Computed values

solid Co(C6H12N3OS)3 (C6H12N3OS has SMILES CN(C)C(=O)N=C([S-])N(C)C), molecular crystal, space group P21/c, Z = 4 in the primitive cell / rev-vdW-DF2 / mean Co-O bond length 1.939 Å / mean Co-S bond length 2.197 Å / shortest intermolecular C-H contact 2.63 Å / shortest intermolecular S-H contact 2.75 Å / shortest intermolecular N-H contact 2.54 Å